Simulation summary

According to PBE0-D3(BJ), gaseous Sc(SH)3 has a central-atom-to-ligand Sc-S distance of 2.382 Å, an intrinsic atomic orbital (IAO) charge of the central Sc atom of 1.22 e and a QTAIM atomic charge q(Sc) at the central atom of 1.89 e.